An In atom (bonded to 5 O; 3.59 Å from the defect) at an O vacancy holding one H (charge +1; as H on metal; the missing O was bonded to 4 In; nearest metals In at 2.0 Å, In at 2.3 Å, In at 2.5 Å, In at 2.7 Å and In at 3.6 Å) in a-In–Ga–Zn–O with cation ratio In:Ga:Zn = 2:1:1 was studied in HSE06 on r2SCAN geometries (remark: such values missed their lab check, which had only other elements; a learned potential made the glass), where its ¹¹⁵In quadrupolar coupling constant C_Q equals 182 MHz.
Within rev-vdW-DF2, the reaction CHC(CF3)O* → CC(CF3)O* + H* on Rh(111) is found to have a stretched C-H bond length in the TS geometry (bond breaking) of 1.61 Å, an abs(ν_imag) at the TS, rigid slab of 822 1/cm, a net atomic Bader charges summed over the adsorbate in the transition state of -0.69 e and a zero-point vibrational energy correction to the forward reaction barrier of -0.13 eV.